Compound & System & Theory & Remark & Result \\
\hline
elementary step HCOOH* + * → COOH* + H* on W(110) & - & r2SCAN+rVV10//rev-vdW-DF2 & the same calculation in rev-vdW-DF2 missed its lab check & forward activation barrier from the adsorbed reactant 0.47 eV; transition-state energy relative to the gas-phase reactant -1.65 eV \\
dissociation of adsorbed CH3NC(CH3)NCH into adsorbed CH3NC(CH3)N and adsorbed CH on the Ru/Si-terminated (110) surface of CsCl-type RuSi & - & RPBE//rev-vdW-DF2 & - & forward activation barrier from the adsorbed reactant 1.06 eV \\
elementary step CH3CH2OH* + * → CH2CH2OH* + H* on Ni(111) & - & r2SCAN+rVV10//rev-vdW-DF2 & the same calculation in rev-vdW-DF2 missed its lab check & forward activation barrier from the adsorbed reactant 0.79 eV; transition-state energy relative to the gas-phase reactant -0.04 eV \\
the reaction TiCpCl3* → TiCl3* + (Cp)* on Si-terminated C54-TiSi2(111) & - & RPBE//rev-vdW-DF2 & DFT didn't follow the whole path; the reactant is unbound in this method, so this means little & forward activation barrier from the adsorbed reactant 1.73 eV \\
CHNH2* → CHNH* + H* on the Si-terminated Mo3Si(110) surface & - & optB88-vdW//rev-vdW-DF2 & the same calculation in rev-vdW-DF2 missed its lab check & forward activation barrier from the adsorbed reactant 1.20 eV \\
elementary step C2H5* + * → CH3CH* + H* on Cu(111) & - & rev-vdW-DF2 & this method missed its lab check & forward activation barrier from the adsorbed reactant 1.13 eV \\
decomposition of adsorbed SiH2Cl2 to adsorbed SiHCl2 and adsorbed H on silicon-terminated TiSi(210) (indexed with b < c < a) & - & optB88-vdW//rev-vdW-DF2 & the same calculation in rev-vdW-DF2 missed its lab check; it probably has a faster way to split & forward activation barrier from the adsorbed reactant 0.02 eV; transition-state energy relative to the gas-phase reactant -1.43 eV \\
elementary step SiH3F* + * → SiH2F* + H* on Mo(110) & - & optB88-vdW//rev-vdW-DF2 & the same calculation in rev-vdW-DF2 missed its lab check; it probably has a faster way to split & forward activation barrier from the adsorbed reactant 0.01 eV; transition-state energy relative to the gas-phase reactant -2.29 eV \\
reaction cymene* → cyclo[C(CH(CH3)2)CHCHC(CH2)CHCH]* + H* on Ru(0001) & cymene: p-cymene & optB88-vdW//rev-vdW-DF2 & the same calculation in rev-vdW-DF2 missed its lab check & forward activation barrier from the adsorbed reactant 0.30 eV; transition-state energy relative to the gas-phase reactant -2.22 eV \\
elementary step CH2CH(CH2)O* + * → CH2CH(CH)O* + H* on Ir(211) & - & RPBE//rev-vdW-DF2 & - & forward activation barrier from the adsorbed reactant 1.19 eV \\
the reaction Ru(acac)2(CO)2* → Ru(CH3C(O)CC(CH3)O)(acac)(CO)2* + H* on Al-terminated RuAl(100) precovered with 1.9 acac per nm² & 1.61 nm² cell, acac: acetylacetonate & r2SCAN+rVV10//rev-vdW-DF2 & the same calculation in rev-vdW-DF2 missed its lab check on clean surfaces' barriers; the barrier may be too high, as the path starts above the reactants' lowest state & forward activation barrier from the adsorbed reactant 0.91 eV \\
dissociation step Mo(NH2)(CO)3(ad) → Mo(NH2)(CO)2(ad) + CO(ad) on β-Mo2N(001) with mixed Mo/N termination & - & r2SCAN+rVV10//rev-vdW-DF2 & the same calculation in rev-vdW-DF2 missed its lab check & forward activation barrier from the adsorbed reactant 0.21 eV \\
the reaction AlCl3* → AlCl2* + Cl* on Al/Rh-terminated RhAl(110) & - & RPBE//rev-vdW-DF2 & it probably has a faster way to split & forward activation barrier from the adsorbed reactant 0.06 eV; transition-state energy relative to the gas-phase reactant -0.89 eV \\
NHNH_ad → 2 NH_ad on N/Ti-terminated TiN(100) & - & optB88-vdW//rev-vdW-DF2 & the same calculation in rev-vdW-DF2 missed its lab check & forward activation barrier from the adsorbed reactant 1.48 eV; transition-state energy relative to the gas-phase reactant -0.64 eV \\
surface reaction CH3OH* → CH3O* + H* on the Si-terminated PtSi(011) surface (axes b < a < c) & - & optB88-vdW//rev-vdW-DF2 & the same calculation in rev-vdW-DF2 missed its lab check & forward activation barrier from the adsorbed reactant 0.31 eV; transition-state energy relative to the gas-phase reactant -0.50 eV \\
the reaction BH2F* → BH2* + F* on Rh(111) & - & optB88-vdW//rev-vdW-DF2 & the same calculation in rev-vdW-DF2 missed its lab check; the path may rise further; only an estimate, as no saddle converged & forward activation barrier from the adsorbed reactant 0.00 eV; transition-state energy relative to the gas-phase reactant -0.15 eV \\